| Crystal | Space group | Theory | Bulk modulus [GPa] |
|---|---|---|---|
| trigonal ZrSnS<sub>2</sub>Se<sub>2</sub> | P-3m1 | PET-OMat-S+D3(BJ) (machine-learned potential) | 39 |